Simulation summary

Ga2CdZn3N2O4 (space group P1, no. 1), +1.5% strain applied along the [100] axis | DD-r2SCANH | computed band gap: 2.3 eV